DFT results

V4CrRu3 in Pmmm, no. 47
functional: DFT (r2SCAN)
resistivity × MFP, worst axis: 12.4 ×10⁻¹⁶ Ω m²
transport spin polarisation: 20 %

Sc3SbTe2 in C2/c, no. 15
functional: r²SCAN+rVV10
per-atom electron population of the occupied Te(5s) states: 1.7
centroid of the occupied Te 5s PDOS (EF = 0): -12.81 eV
per-atom electron population of the occupied Te(5p) states: 4.7
centroid of the occupied Te 5p PDOS (EF = 0): -4.48 eV